Calculated properties

Calculations on V2UTl2S6 (C2/m, No. 12) with r2SCAN yield a conduction-band density-of-states effective mass of 2.7 m₀, an effective DOS N_c (T = 300 K) of 1.1e+20 cm^-3, a gap to the next-higher conduction band in the same spin channel of 0.35 eV, an E_CBM(opposite spin) − E_CBM of 0.80 eV, a hole effective mass of 1.3 m₀ and a m_dh* of 1.5 m₀.
With r2SCAN+rVV10, we obtain for C15H22O (P21) a conduction-band density-of-states effective mass of 16 m₀, an effective DOS N_c (T = 300 K) of 1.7e+21 cm^-3, a splitting between the lowest and second-lowest conduction bands of 0.00 eV, a hole effective mass of 20 m₀, a m_dh* of 12 m₀ and a valence band effective density of states N_v at 300 K of 1e+21 cm^-3.
Calculations on Ac4O4Se3 (Amm2) with r2SCAN yield a conduction-band density-of-states effective mass of 0.70 m₀, an effective DOS N_c (T = 300 K) of 1.5e+19 cm^-3, a splitting between the lowest and second-lowest conduction bands of 1.48 eV, a hole effective mass of 0.56 m₀, a m_dh* of 3.8 m₀ and a valence band effective density of states N_v at 300 K of 1.8e+20 cm^-3.
With r2SCAN+U, we obtain for LiSnVCl6 (P-31c) a conduction-band density-of-states effective mass of 10 m₀, an effective DOS N_c (T = 300 K) of 8.1e+20 cm^-3, a gap to the next-higher conduction band in the same spin channel of 1.08 eV, a hole effective mass of 1.0 m₀, a m_dh* of 1.4 m₀ and a valence band effective density of states N_v at 300 K of 4.1e+19 cm^-3.
Calculations on C24H30Cl2N6Pd (P-1, No. 2) with r2SCAN+rVV10 yield a conduction-band density-of-states effective mass of 16 m₀, an effective DOS N_c (T = 300 K) of 1.6e+21 cm^-3, a splitting between the lowest and second-lowest conduction bands of 0.36 eV, a hole effective mass of 18 m₀, a m_dh* of 16 m₀ and a valence band effective density of states N_v at 300 K of 1.5e+21 cm^-3.
Calculations on Cs2GaVF6 (R-3m) with r2SCAN+U yield a conduction-band density-of-states effective mass of 18 m₀, an effective DOS N_c (T = 300 K) of 2e+21 cm^-3, a gap to the next-higher conduction band in the same spin channel of 1.58 eV, an E_CBM(opposite spin) − E_CBM of 1.20 eV, a m_dh* of 25 m₀ and a valence band effective density of states N_v at 300 K of 3.1e+21 cm^-3.
Calculations on SnV4O12 (C2) with r2SCAN yield a conduction-band density-of-states effective mass of 12 m₀, an effective DOS N_c (T = 300 K) of 1.1e+21 cm^-3, a splitting between the lowest and second-lowest conduction bands of 0.02 eV, a hole effective mass of 8.9 m₀, a m_dh* of 7.5 m₀ and a valence band effective density of states N_v at 300 K of 5.1e+20 cm^-3.
With r2SCAN+rVV10, we obtain for ZnLuCsS3 (Cmcm, No. 63) a conduction-band density-of-states effective mass of 0.81 m₀, an effective DOS N_c (T = 300 K) of 1.8e+19 cm^-3, a splitting between the lowest and second-lowest conduction bands of 0.33 eV, a hole effective mass of 0.83 m₀, a m_dh* of 1.5 m₀ and a valence band effective density of states N_v at 300 K of 4.5e+19 cm^-3.
Calculations on RaTlNaO3 (C2/c, No. 15) with r2SCAN yield a conduction-band density-of-states effective mass of 0.32 m₀, an effective DOS N_c (T = 300 K) of 4.6e+18 cm^-3, a splitting between the lowest and second-lowest conduction bands of 2.46 eV, a hole effective mass of 2.7 m₀, a m_dh* of 5.4 m₀ and a valence band effective density of states N_v at 300 K of 3.1e+20 cm^-3.
Calculations on K2Ag2GeSe4 (Fddd) with r2SCAN+rVV10 yield a conduction-band density-of-states effective mass of 0.23 m₀, an effective DOS N_c (T = 300 K) of 2.8e+18 cm^-3, a splitting between the lowest and second-lowest conduction bands of 0.80 eV, a hole effective mass of 0.97 m₀, a m_dh* of 2.0 m₀ and a valence band effective density of states N_v at 300 K of 7.3e+19 cm^-3.
Calculations on HgCeRbTe3 (Cmcm, No. 63) with r2SCAN+rVV10 yield a conduction-band density-of-states effective mass of 0.30 m₀, an effective DOS N_c (T = 300 K) of 4.1e+18 cm^-3, a gap to the next-higher conduction band in the same spin channel of 0.20 eV, a m_dh* of 29 m₀, a valence band effective density of states N_v at 300 K of 4e+21 cm^-3 and an energy separation to the next valence band of the same spin of 0.00 eV.
Calculations on Ag2LaSbSe4 (Imma, No. 74) with r2SCAN+rVV10 yield a conduction-band density-of-states effective mass of 0.60 m₀, an effective DOS N_c (T = 300 K) of 1.2e+19 cm^-3, a splitting between the lowest and second-lowest conduction bands of 0.00 eV, a hole effective mass of 0.33 m₀, a m_dh* of 0.89 m₀ and a valence band effective density of states N_v at 300 K of 2.1e+19 cm^-3.
With r2SCAN+rVV10, we obtain for Pd3K2Te4 (Fmmm, No. 69) a conduction-band density-of-states effective mass of 0.70 m₀, an effective DOS N_c (T = 300 K) of 1.5e+19 cm^-3, a splitting between the lowest and second-lowest conduction bands of 1.05 eV, a hole effective mass of 0.63 m₀, a m_dh* of 0.96 m₀ and a valence band effective density of states N_v at 300 K of 2.4e+19 cm^-3.
Calculations on NpCoRb2O6 (I4/mmm, No. 139) with r2SCAN+U yield a conduction-band density-of-states effective mass of 44 m₀, an effective DOS N_c (T = 300 K) of 7.4e+21 cm^-3, a gap to the next-higher conduction band in the same spin channel of 0.00 eV, a hole effective mass of 2.3 m₀, a m_dh* of 5.5 m₀ and a valence band effective density of states N_v at 300 K of 3.3e+20 cm^-3.
With r2SCAN+rVV10, we obtain for Tl3VSe4 (I-43m) a conduction-band density-of-states effective mass of 6.0 m₀, an effective DOS N_c (T = 300 K) of 3.7e+20 cm^-3, a splitting between the lowest and second-lowest conduction bands of 0.02 eV, a hole effective mass of 1.2 m₀, a m_dh* of 5.3 m₀ and a valence band effective density of states N_v at 300 K of 3.1e+20 cm^-3.
Calculations on HgPbK2F8 (P2/m, No. 10) with r2SCAN yield a conduction-band density-of-states effective mass of 1.1 m₀, an effective DOS N_c (T = 300 K) of 2.8e+19 cm^-3, a splitting between the lowest and second-lowest conduction bands of 1.54 eV, a hole effective mass of 5.4 m₀, a m_dh* of 6.0 m₀ and a valence band effective density of states N_v at 300 K of 3.6e+20 cm^-3.